Calculated properties

formula  space group  system  functional  remark  defect formation energy [eV]
Pt9AuCu2  P4/mmm  neutral V_Pt defect (site 4 of 4), relative to the pure elements, supercell of 48 atoms  DFT-PBEsol  -  1.35
InGa5N5As  Cm  neutral Cu_i defect, relative to the pure elements, supercell of 36 atoms  DFT-HSE06  doubtful: it includes the strain energy of another functional's geometry  2.61
UO2  Fm-3m  neutral Cu_i defect, 24-site supercell, μ_O at the O-rich limit  OFR2  doubtful: it includes the strain energy of another functional's geometry  3.61
HfZrSnN  P-6m2  neutral V_N defect, relative to the pure elements, supercell of 32 atoms  DFT-PBEsol  doubtful  3.81
Ge5C  P-3m1  neutral C_i defect, 36-site supercell, μ_Ge at the Ge-rich limit  DFT-r2SCAN  -  -1.25
MgCdZnSe3  P3m1  neutral Mg vacancy, 54-atom cell, from the pure elements  DFT-PBEsol  -  4.65
Ga6AlPAs6  R3m  neutral V_Ga defect (site 6 of 6), relative to the pure elements, supercell of 42 atoms  r²SCAN+D3(BJ)  doubtful  3.76
SnGe5Si8  Cm  neutral V_Si defect (site 7 of 8), relative to the pure elements, supercell of 28 atoms  DFT-HSE06  doubtful: it includes the strain energy of another functional's geometry  3.25